Simulation summary

At the sX-LDA level, Ca4Ta4SO13 (Pmm2, no. 25) (middle pair) (remark: doubtful: it includes the strain energy of another functional's geometry) shows an interaction energy of the pair (negative for attraction) of -2.305 eV. At the WC level, Ag-site Hg in La2AgP2O (C2/m, no. 12) (1 in 6) (remark: doubtful: it includes the strain energy of another functional's geometry) shows a substitution energy of -0.04 eV.